Simulation summary

According to HSE06 on r2SCAN geometries, an O atom (bonded to 1 In and 3 Zn at 1.98 to 2.12 Å) in amorphous InGaZnO₄ with a low mass density of 4.75 g cm⁻³ (non-defective cell, melt-quench realization 5) (remark: such values missed their lab check; a learned potential made the glass) has a nuclear quadrupole coupling constant C_Q of ¹⁷O of -3.37 MHz.